DFT results

crystal, theory, remark, log10 of the desorption rate constant in s⁻¹ (200 °C), log10 of the desorption rate constant in s⁻¹ (300 °C), log10 of the desorption rate constant in s⁻¹ (400 °C)
HfI3 adsorbed on the Hf/N termination of HfN(100), detailed balance with unit sticking on optB88-vdW//rev-vdW-DF2, the same calculation in rev-vdW-DF2 missed its lab check on binding energies, -31.1, -22.6, -16.6
MoOI3 on the Si-terminated (110) surface of Mo5Si3, detailed balance with unit sticking on RPBE//rev-vdW-DF2, the same calculation in rev-vdW-DF2 missed its lab check on binding energies, -1.4, 2.3, 4.8